First-principles data

formula  case  theory  remark  minimum C–H bond length [Å]  longest C–H bond [Å]  r(C-N) [Å]  height along the surface normal, measured from the adsorbate-free slab's topmost heavy atom [Å]
bare alpha-Al₂O₃ (0001)  C atom (bonded to 3 H and N; one of 6 alike) of intact adsorbed Al(NMe2)3, areal coverage of 0.73 per square nanometer  r²SCAN+rVV10  partly dissociated, with a bond stretched by over 18%  1.09  1.10  1.48  2.6